Calculated properties

As + Ag system (two neutral atoms in free space), lowest electronic state found, relative to the separate atoms by scalar-relativistic ωB97M-V (remark: not checked against measurements) -> pair potential V(r) at r = 0.3 Å 9532.2 eV, pair potential V(r) at r = 0.4 Å 4490.9 eV, pair potential V(r) at r = 0.45 Å 3211.2 eV, pair potential V(r) at r = 0.5 Å 2282.1 eV, pair potential V(r) at r = 0.6 Å 1235.2 eV, pair potential V(r) at r = 0.7 Å 728.2 eV
gaseous Hf(SiCl3)Cl3 by PBE0-D3(BJ) -> r(Hf-Si) between the central atom and the ligand 2.707 angstrom, r(Hf-Cl) between the central atom and the ligand 2.293 angstrom, intrinsic atomic orbital (IAO) charge of the central Hf atom 1.12 e, atoms-in-molecules (AIM) charge of the central Hf atom 2.25 e
gas-phase dissociative ionization e⁻ + Sb(SiMe3)2 → Sb(SiMe3) + SiMe3⁺ + 2 e⁻ by B2GP-PLYP-D3(BJ)//ωB97X-D3(BJ) (remark: not checked against measurements) -> 0 K thermochemical limit for the reaction 8.71 eV
gaseous SiF4, name: silicon tetrafluoride by B2GP-PLYP-D3(BJ)//ωB97X-D3(BJ) (remark: not checked against measurements; the ion is at best metastable) -> VDE (anion) 2.24 eV
Si (silicon), substitutional S, charge +1, 1 unpaired electron, no free-carrier scattering, 1e20 defects/cm³ by HSE06 (partly with r²SCAN force constants) + T-matrix and Boltzmann transport (remark: the same calculation in r2SCAN missed its lab check on dopants that give free carriers; leaves out scattering by the defect's spin or reorientation; from a small supercell, whose images affect the defect strongly) -> mean phonon scattering rate at 1 THz due solely to defect-induced IFC changes 1.3 ns⁻¹, mean phonon scattering rate at 1.5 THz due solely to defect-induced IFC changes 10 ns⁻¹, mean phonon scattering rate at 2 THz due solely to defect-induced IFC changes 77 ns⁻¹, mean phonon scattering rate at 3 THz due solely to defect-induced IFC changes 200 ns⁻¹, mean phonon scattering rate at 4 THz due solely to defect-induced IFC changes 100 ns⁻¹, mean phonon scattering rate at 6 THz due solely to defect-induced IFC changes 100 ns⁻¹
a Si dangling bond (backed by two Si and one O) with added F near the interface of La-doped HfO2/SiO2 on Si(001), 0.4 Å into the Si from interface 4, the lower (001) face of Si against SiO2 by r²SCAN (remark: one site in one model; the site was built around H, so may be tight; a lower structure may be missing; not checked against measurements) -> defect passivation energy with chemical potentials set by F2 molecules (Fermi energy at Si midgap, negative if exothermic) -5.47 eV, energy change on passivation by HF, giving off 1/2 H2, with the Fermi level at the centre of the silicon band gap (negative if energy is released) -2.65 eV
clean TiN(100) surface, reaction [C4H9S]* + Ru(chd)(CO)3 → [C4H9S]Ru(chd)(CO)2* + CO (Ru(chd)(CO)3 = tricarbonyl(1,3-cyclohexadiene)ruthenium) at a full inhibitor layer of butanethiol (bound by BuSH → C4H9S* + ½ H2; 5.6 per nm²), less one molecule per cell,, 1.78 nm² cell by r²SCAN+rVV10 (remark: an unconfirmed saddle; the reference layer relaxed to a lower form) -> Bader net atomic charge of the reacting S at the saddle point -0.51 e, Bader net atomic charge of the reacting Ru at the saddle point 0.74 e, Bader net atomic charge of the reacting C at the saddle point 1.07 e
the fcc Cu(111) / L12 Al3Li(111) junction, listed from the bottom up, matched at 19:4 surface cells, strained by up to 1.3%, each crystal's close-packed rows turned from the last one's by 23° by RPBE (remark: the same calculation in r2SCAN missed its lab check; an idealized interface; a layer is distorted or partly rebuilt) -> work of adhesion between bottom Cu and top Al3Li 1.83 J/m2
C (carbon) in Fd-3m, no. 227, substitutional Pt, charge +2, no free-carrier scattering, 1e20 defects/cm³ by PBEsol (partly with r²SCAN force constants) + T-matrix and Boltzmann transport (remark: the same calculation in r2SCAN missed its lab check on dopants that give free carriers; from a small supercell, whose images affect the defect strongly) -> avg. phonon-defect scattering rate (ΔM only, f = 4 THz) 38 ns⁻¹, avg. phonon-defect scattering rate (ΔM only, f = 6 THz) 1500 ns⁻¹, avg. phonon-defect scattering rate (ΔM only, f = 8 THz) 190 ns⁻¹, avg. phonon-defect scattering rate (ΔM only, f = 12 THz) 69 ns⁻¹, avg. phonon-defect scattering rate (ΔM only, f = 16 THz) 54 ns⁻¹, avg. phonon-defect scattering rate (ΔM only, f = 24 THz) 80 ns⁻¹
B1 tantalum carbide, diffusion of interstitial B, path: the lowest for long-range travel by GGA-PBEsol (remark: a rival form or path lies close; it may have changed its form; not checked against measurements) -> diffusion barrier with -2% equibiaxial strain applied in the (001) plane (most favourable orientation) 1.570 eV
Si dangling bond (backed by two Si and one Ge) with added Cl near the interface of HfO2/SiO2 on Si0.75Ge0.25(001) strained to Si, 0.5 Å into the Si0.75Ge0.25 from interface 1, the upper (001) face of Si0.75Ge0.25 against SiO2 by HSE (remark: one site in one model; the site was built around H, so may be tight; a lower structure may be missing; not checked against measurements) -> E_pass (vs. Cl2 molecules, EF at Si0.75Ge0.25 midgap, exothermic if negative) -2.74 eV, passivation reaction energy (negative if exothermic) from HCl, releasing 1/2 H2 (Fermi level at mid-gap of Si0.75Ge0.25) -1.76 eV
amorphous Al2O3 with 7.2 OH per 100 Å² of surface, reaction MoF6 → MoF5* + F* at a full inhibitor layer of butylphosphonic acid (bound by BuPO3H2 + OH* → PC4H10O3* + H2O; 5.4 per nm²), less one molecule per cell,, 1.11 nm² cell, gas at 10 Pa by transition-state theory on r²SCAN+rVV10 (remark: not checked against measurements; a higher saddle may lie on the way; an unconfirmed saddle; one patch of a glass that a learned potential made; the reference layer relaxed to a lower form; the slab has a lower form; with estimated vibrations) -> log10 of the forward prefactor in s⁻¹ at 400 °C, with the adsorbed state as the initial state 10.3, log10(k/s⁻¹) from the adsorbed state at 400 °C 2.7
reaction Co(CH3CH(CH3)NCHCNCH(CH3)CH3)(iPr-dad)* → Co(iPr-dad)* + CH3CH(CH3)NCHCNCH(CH3)CH3* on Co/Si-terminated CoSi(100), iPr-dad: 1,4-diisopropyl-1,4-diazabutadiene by RPBE//rev-vdW-DF2 (remark: this method puts whole depositions too far uphill) -> ΔE_rxn (species adsorbed separately) -0.81 eV
Co (cobalt) in P6_3/mmc, no. 194, Zn substituting for Co at the basal ⟨a⟩ edge dislocation, Burgers vector 1/3⟨11-20⟩, line along ⟨1-100⟩, glide plane (0001), one defect per 8.7 Å of line by r²SCAN on RPBE geometries (remark: this method missed its lab check in other metals; this method wrongly puts fcc cobalt below hcp) -> Eb to the dislocation, positive if attractive 0.05 eV
adsorbate-free Cu(111), surface Cu atom (bonded to 9 Cu, and to Br of the adsorbate; level with the adsorbate-free surface's top heavy atom; one of 3 alike) beside adsorbed atomic Br, coverage 1.14 per nm² by r²SCAN on r²SCAN+rVV10 geometries -> Bader charge on Cu in the ground state 0.10 e, Bader charge on core-ionised Cu, counting the hole's positive charge 0.60 e
[As(C2O4)(OH)4]⁻(aq), octahedral, singlet, ligand bound by 2 carboxyl O; ligand, in any protonation state: oxalate by ωB97M-V/SMD//B3LYP-D4 with no outer waters -> E_HOMO -10.352 eV, LUMO energy (may be a diffuse state) 0.595 eV, solvation free energy (continuum model) -265.9 kJ/mol, electric dipole moment μ (centre-of-mass origin) 10.51 D